Simulation summary

DFT (PBEsol) run on CdHg4SeSTe3 (space group #6) finished: volume = 31 Å³ per atom